compound, space group, functional, mean Ba Bader volume [Å³], mean O Bader volume [Å³]
BaO, P6₃/m, r2SCAN+rVV10, 31.2, 22.6